Crystal & Symmetry & Case & Method & Remark & Result \\
\hline
CdSc2Ag & P4/mmm & - & SG4 & - & atomic volume 20.4 Å³/atom \\
Nb$_{5}$Ni & Cmmm & at 20 GPa & LDA & - & average DOS within approximately ±0.2 eV of the Fermi level 0.908 states/eV per atom \\
NbPtS$_{3}$Se & P3m1 & - & rVV10 & - & ρ 6.304 g cm⁻³; mean nearest-neighbor separation 2.502 Å; a-axis lattice constant 3.443 Å; c-axis lattice parameter 11.88 Å; mean distance d$_{avg}$ of the 6 nearest atoms from the Pt site 2.529 Å \\
N$_{7}$Sc$_{4}$Y$_{3}$ & R3m & - & PBEsol & without LO-TO splitting & highest phonon wavenumber at q = 0 (without LO–TO splitting) 604 cm⁻¹ \\
AlSr & I4/mmm & - & r²SCAN & - & resistivity ρ at 300 K 104.8 μΩ-cm \\
ordered Mg$_{0.75}$Cd$_{0.25}$Se & P$\bar{4}$m2 & - & PBEsol & - & calculated E$_{g}$ (direct) 1.873 eV \\
D019 InNi$_{3}$ & - & - & r²SCAN & - & total magnetic moment per atom 0.22 μB/atom \\
AlBaGa$_{3}$ & I4mm & - & HSE06 & - & atomic volume 22.8 Å³/atom \\
Ba$_{2}$O$_{5}$Sc$_{2}$ & C2/m & - & r²SCAN & - & minimum optical phonon frequency ω$_{min}$ at the Γ point (imaginary modes negative) 83.36 cm⁻¹; relative permittivity ε$_{r}$ (electronic contribution, averaged over directions) 3.858; long-wavelength index of refraction (isotropic average) 1.964 \\
AgSb$_{2}$Sn & P4mm & - & r2SCAN-L & - & E$_{f}$ 0.29 eV/atom \\
BiCaClMg & R$\bar{3}$m & - & rVV10 & - & effective mass of electrons 0.13 m0 \\
Ru & R$\bar{3}$m & - & rev-vdW-DF2 & - & minimum optical phonon frequency ω$_{min}$ at the Γ point (imaginary modes negative) 131.0 cm⁻¹ \\